DFT results

With r²SCAN+SOC, we obtain for CeBaNa₂Cl₈ (P2/m) a valence spin splitting of 0.00 meV, a valence spin splitting coefficient α of 0.00 eV Å, a conduction spin splitting of 0.00 meV and a conduction spin splitting coefficient α of 0.00 eV Å.
With r²SCAN+U+rVV10, we obtain for Rb3Mn2Cl7 (I4/mmm) a field gradient Vzz (Mn) of -0.88 ×10²¹ V/m², a field gradient's asymmetry (Mn) of 0.00, a quadrupole coupling size (Mn) of 6.99 MHz and a highest NQR line (Mn) of 2.10 MHz.
With r2SCAN, we obtain for Cu₄RhY (F-43m) an absorption of a small sphere in water (400 to 700 nm) of 19 μm²/μm³ and an absorption of a small sphere in water (700 to 1350 nm) of 3.9 μm²/μm³.
Calculations on Sn₄AuCo₂ (R-3m) with r2SCAN yield a mean Bader basin volume (Co) of 14.3 Å³, a mean Bader basin volume (Au) of 24.0 Å³ and a mean Bader basin volume (Sn) of 20.7 Å³.